According to learned potential, on a structure that it relaxed and DFT didn't, the (001) surface of MnFe4Si3 (space group Amm2) (slab: large) has a MLIP adsorption energy of COOH at the MLIP-relaxed geometry, without DFT relaxation of -0.83 eV, a MLIP adsorption energy of HCOO at the MLIP-relaxed geometry, without DFT relaxation of -1.68 eV and a ΔΔE_ads(COOH − HCOO) (relaxed and evaluated with the same ML potential, not DFT-relaxed) of 0.851 eV.